{"formula": "Mo/o-Hf0.5Zr0.5O2/Mo stack in short circuit ((001)-oriented Pca2_1 film, (110)-oriented metal)", "case": "N = 8 cation planes, ordered alloy, bcc Mo strained to the film, abrupt monodomain model, polarization counted from cubic fluorite, pointing away from the bottom interface, one added H between cation planes 6 and 7 counted up from the bottom, one per 79 Å², neutral supercell", "xc": "RPBE on r2SCAN+rVV10 geometries", "remark": "not checked against measurements; includes a change in the film far from the defect", "hydrogen insertion energy referenced to H2 at 0 K, uncorrected [eV]": 1.33}
{"formula": "a shorted capacitor of polar (Pca21) Hf0.5Zr0.5O2 (001) between Ti-ended TiN(111) electrodes", "case": "8 cation planes thick, ordered alloy, rock-salt TiN strained to fit the film, abrupt single-domain model, polarization counted from cubic fluorite, polarized from bottom to top, with one added H atom in the top electrode, one per 79 Å², neutral cell", "xc": "r2SCAN+rVV10", "remark": "not checked against measurements; the film became distorted at an interface", "hydrogen insertion energy referenced to H2 at 0 K, uncorrected [eV]": 2.04, "net electrons gained by the bottom electrode's host atoms from the defect (QTAIM)": -0.13, "electron donation from the defect to the top electrode (TE) atoms by Bader partitioning": -0.30, "Bader charge of the added H [e]": -0.40, "depth of the added H past the electrode's first metal plane [Å]": 2.62}